Simulation summary

RuRh$_4$Al$_5$ intermetallic (space group P4/mmm, No. 123) by HSE06 -> c$_{33}$ 411.1 GPa, c$_{44}$ 120.2 GPa, Voigt-Reuss-Hill Poisson ratio ν$_{VRH}$ 0.255, isotropic aggregate V$_P$ 6.886 km s⁻¹, aggregate shear-wave velocity V$_S$ 3.948 km s⁻¹, θ$_D$^el 554.2 K
keutschite (AgCu$_2$AsS$_4$) by HSE06 -> calculated E$_g$^dir 1.211 eV
SrPdCu$_4$ intermetallic (space group F-43m, No. 216) by SevenNet-0 (machine-learned potential) -> G$_{Hill}$ 19.72 GPa, E$_{Hill}$ 55.41 GPa, c$_{11}$ 120.8 GPa, c$_{12}$ 85.55 GPa, c$_{44}$ 21.24 GPa, Voigt-Reuss-Hill Poisson ratio ν$_{VRH}$ 0.405
rubidium lithium yttrium iodide (Rb$_2$LiYI$_6$) (space group Fm-3m, No. 225) by HSE06 -> calculated density 3.998 g/cm^3, avg. NN distance r$_{NN}$ 3.227 Å, cell length a 11.95 Å, ⟨d⟩ from the Rb site to its 12 NNs 4.226 Å
ScInS3 (space group P21/m) by DD-RSH-CAM -> calculated E$_g$^dir 3.476 eV
copper bismuth sulfide (Cu$_3$BiS$_4$) (space group I-42m, No. 121) by PBEsol+D3 -> N(E) within ~0.2 eV of E$_F$ 0.613 states/eV per atom
lanthanum gallium selenide (LaGaSe$_2$) (space group P2$_1$/m, No. 11) by PBEsol (remark: without LO-TO splitting) -> highest Γ-point phonon frequency 219 cm⁻¹
Ti$_3$Nb$_2$Pd intermetallic (space group P4/mmm, No. 123) by vdW-DF3-opt2 -> average volume per atom 16.5 Å^3/atom
CaSc$_2$In$_3$ intermetallic (space group P4/mmm, No. 123) by PBEsol -> c$_{33}$ 67.60 GPa, c$_{44}$ 52.73 GPa, Drude ħω_p (rms average over x, y and z) 3.256 eV, basal-plane Drude plasma energy ħω_p 3.605 eV, Drude plasma energy ħω_p along the c axis 2.410 eV, (ρλ)_avg over directions 19.32 10⁻¹⁶ Ω m²
Pd$_2$InCu$_3$ intermetallic (space group P4/mmm, No. 123) by r2SCAN -> N(E) within ~0.2 eV of E$_F$ 0.297 states/eV per atom, Drude ħω_p (rms average over x, y and z) 6.127 eV, basal-plane Drude plasma energy ħω_p 6.457 eV, Drude plasma energy ħω_p along the c axis 5.407 eV, (ρλ)_avg over directions 11.30 10⁻¹⁶ Ω m², ρλ figure of merit for basal-plane transport 10.26 10⁻¹⁶ Ω m²
ordered SrSe$_{0.25}$Te$_{0.5}$S$_{0.25}$ (space group Cmmm, No. 65) by r2SCAN -> E$_f$ -2.17 eV atom⁻¹
lanthanum silver oxide (LaAgO$_3$) (space group R-3c, No. 167), with the lattice vectors of LaCuO$_3$ by PBEsol (remark: without LO-TO splitting) -> highest Γ-point phonon frequency 795 cm⁻¹
Au2 Ba1 Se1 Si1 Te3 (space group P1, No. 1), uniaxial strain ε = -1.6% along [100] by evGW0@r²SCAN -> calculated E$_g$^dir 1.592 eV
CuIr3 (space group Cmmm) by PBEsol -> cell length a 5.313 Å, unit cell dimension b 7.657 Å, unit-cell edge length c 2.670 Å, calculated density 19.57 g/cm^3, avg. NN distance r$_{NN}$ 2.657 Å, smallest first-neighbour distance of copper 2.657 Å
MoNbCSn (space group P-3m1) by r2SCAN -> E$_f$ -0.25 eV atom⁻¹
Mg3 Se5 Sn3 Te1 (space group P3m1, No. 156) by PBEsol -> average volume per atom 32.0 Å^3/atom
CsBe4P3 (space group P4/mmm) by PBEsol -> electron effective mass 0.35 m₀
As1 Ga2 N1 (space group R3m, No. 160), at 12 GPa by mBEEF -> N(E) within ~0.2 eV of E$_F$ 0.101 states/eV per atom
tantalum molybdenum nitride (Ta$_2$MoN$_3$) (space group R32, No. 155) by AM05 -> E$_f$ -0.98 eV atom⁻¹
Hf2TiSeS5 (space group Cm) by rev-vdW-DF2 (remark: doubtful: it includes the strain energy of another functional's geometry) -> ΔH$_{mix}$ relative to Hf$_2$TiS$_6$ (C2/m) and Hf$_2$TiSe$_6$ (C2/m) 3.942 meV per atom
Ga4AlN5 (space group I-4) by r²SCAN+D4 -> ε$_∞$ (isotropic average) 5.185, orientationally averaged refractive index in the long-wavelength limit 2.277, birefringence (n$_e$ − n$_o$) 0.000 [lab value: Al0.2Ga0.8N (alloy, P63mc): electronic permittivity 4.77 (film, in the basal plane, infrared reflectance fit)]
C1 Ca2 Os2 Si2 (space group C2/m, No. 12) by r2SCAN -> calculated electronic band gap 0.00 eV
Sc3Al2N5 (space group R-3m), +3% biaxial strain in the (0001) plane, other dimensions held by WC -> calculated E$_g$^dir 1.656 eV
Pd$_2$Au$_2$Zn intermetallic (space group I4/mmm, No. 139) by PBEsol -> E$_f$ -0.31 eV atom⁻¹
Cl3 Cs2 F2 Zn1 (space group Amm2, No. 38) by optB88-vdW -> N(E) within ~0.4 eV of E$_F$ 1.150 states/eV per atom, frequency of the highest optical mode at Γ in the computed cell 384.9 cm⁻¹
C1 N3 Nb3 Ti1 (space group Pm-3m, No. 221) by HSEsol -> calculated electronic band gap 0.00 eV
Br1 Ca1 Cs1 I3 Tl1 (space group Imm2, No. 44) by HISS -> electron effective mass 0.76 m₀
LaAg4In (space group Cmmm) by WC -> N(E) within ~0.2 eV of E$_F$ 0.499 states/eV per atom
Bi1 Br3 I3 Na2 Tl1 (space group P1, No. 1) by HSE06 -> calculated electronic band gap 3.11 eV
magnesium cadmium mercury selenide (Mg$_3$CdHg$_2$Se$_6$) (space group C2/m, No. 12), with the lattice vectors of Mg$_3$CdHg$_2$S$_6$ by HSE06 -> calculated E$_g$^dir 2.191 eV
Br4 I1 In1 K4 (space group I4/m, No. 87) by PET-MAD-S 1.6+D3(BJ) (machine-learned potential) -> G$_{Hill}$ 7.79 GPa, E$_{Hill}$ 20.17 GPa, c$_{11}$ 35.28 GPa, c$_{12}$ 9.48 GPa, c$_{13}$ 4.28 GPa, c$_{33}$ 40.51 GPa
NbTe (space group P-6m2) by HSE06 -> N(E) within ~0.4 eV of E$_F$ 0.539 states/eV per atom